First-principles data

crystal; space group; case; method; remark; surface energy [J/m²]
IrCoGa2; P4/mmm, #123; (1 1 0) slab, 4.2 Å thick layer; r2SCAN+rVV10; -; 1.78
ScAlGe; Cmcm, #63; (1 0 0) slab, 7.9 Å thick layer; GGA-PBEsol; -; 1.37
B-Ta2O5; C2/c; (110) surface, 9.1 Å film; WC; doubtful: it includes the strain energy of another functional's geometry; 1.03
BaLa2Co; P-3m1, #164; (10-10) slab, 10.5 Å thick layer; r2SCAN+rVV10; -; 0.65
chromium dinitride; P-6m2, #187; (11-20) slab, 6.7 Å thick layer; r2SCAN+rVV10; doubtful: it includes the strain energy of another functional's geometry; 2.80
YbZn2As2; P-3m1, #164; (11-20) slab, 8.3 Å thick layer; r2SCAN+SOC; doubtful: it includes the strain energy of another functional's geometry; 0.81
Zr3PdAu2Zn3; P-62m, #189; (10-10) slab, 19.3 Å thick layer; HSE06; doubtful: it includes the strain energy of another functional's geometry; 1.92
NbPtPd4; Cmmm, #65; (1 0 0) slab, 3.9 Å thick layer; GGA-PBEsol; -; 2.16
CsTl2NbTe4; I-42m; (100) surface, 8.2 Å film; HSE06; -; 0.11
CoPtCu; P4mm, #99; (1 1 0) slab, 5.7 Å thick layer; SevenNet-0 (machine-learned potential); -; 1.95
Zr2NbCN2; I4/mmm, #139; (1 1 0) slab, 9.0 Å thick layer; LDA; doubtful: it includes the strain energy of another functional's geometry; 1.97
CdHg2Zn2Te5; I-4m2; (100) surface, 6.7 Å film; LDA; doubtful: it includes the strain energy of another functional's geometry; 0.43